DFT results

r2SCAN predicts that an O atom (bonded to 3 Ga; 3.62 Å from the defect) at an O vacancy holding one H (charge -1; as H on metal; the missing O was bonded to 1 In and 2 Ga; nearest metals Ga at 1.8 Å, In at 2.1 Å, Ga at 2.4 Å, In at 3.0 Å and Ga at 3.6 Å) in indium gallium oxide (amorphous, 1 In per 2 Ga) (remark: not checked against measurements; a learned potential made the glass; it may ionize in a larger cell; metals trap two of the electrons, and in HSE06 such forms are almost never as stable as charge +1; without the cell's charged background, about 0.2 eV higher per unit of positive charge; with the core hole its sign may differ) has an initial-state chemical shift of the O 1s binding energy from its mean in the defect-free film of 0.30 eV and a change in the atom's initial-state O 1s binding energy on introducing the defect of -0.25 eV.

r2SCAN predicts that an O atom (bonded to 1 In and 2 Ga; 2.91 Å from the defect) at an O vacancy (charge +2; the missing O was bonded to 2 Ga and 2 Zn; nearest metals Ga at 2.1 Å, Zn at 2.2 Å, Zn at 2.5 Å, Ga at 2.6 Å and Ga at 3.4 Å) in a-InGaZnO (In:Ga:Zn = 1:2:1) (remark: not checked against measurements; a learned potential made the glass; without the cell's charged background, about 0.2 eV higher per unit of positive charge; with the core hole its sign may differ) has an initial-state chemical shift of the O 1s binding energy from its mean in the defect-free film of 0.43 eV and a change in the atom's initial-state O 1s binding energy on introducing the defect of 0.07 eV.

r2SCAN gives an O atom (bonded to 4 Zn; 3.67 Å from the defect) at interstitial H (charge -1; as a hydroxyl; nearest metals Zn at 2.4 Å, Zn at 2.6 Å, Zn at 2.7 Å, Zn at 2.9 Å and Zn at 3.0 Å) in indium zinc oxide (amorphous, 1 In per 5 Zn) (remark: not checked against measurements; a learned potential made the glass; it may ionize in a larger cell; metals trap two of the electrons, and in HSE06 such forms are almost never as stable as charge +1; without the cell's charged background, about 0.2 eV higher per unit of positive charge; with the core hole its sign may differ) an initial-state chemical shift of the O 1s binding energy from its mean in the defect-free film of 0.00 eV and a change in the atom's initial-state O 1s binding energy on introducing the defect of 0.04 eV.

r2SCAN gives an O atom (neighbours Zn at 2.00 Å (which has 4 O), Zn at 2.03 Å (4 O), In at 2.18 Å (6 O), In at 2.40 Å (6 O)) in a-InGaZnO (In:Ga:Zn = 5:1:6) (defect-free, quenched sample 6) (remark: not checked against measurements; a learned potential made the glass) an initial-state chemical shift of the O 1s binding energy from its mean in the defect-free film of 0.02 eV.